DFT results

| Crystal | Space group | Case | Theory | Result |
|---|---|---|---|---|
| Cu3Al | P63/mmc | - | r2SCAN+D3(BJ)-ATM | volume 11.9 Å³/atom |
| IrGe4 | P3121 | - | MS0 | density of states within about 0.4 eV of the Fermi level 0.229 states/eV per atom |
| Ta3Ir5 | Cmmm | neutral iridium-on-tantalum antisite (Ir(Ta)) (next to 10 Ir and 2 Ta), 32-atom cell, Ir-rich | PET-MAD-S 1.6 (machine-learned potential) | formation energy -0.38 eV |
| Hf3RuZn2 | P4/mmm | (110) slab, 9.1 Å film | r²SCAN | density of states within about 0.2 eV of the Fermi level 0.721 states/eV per atom |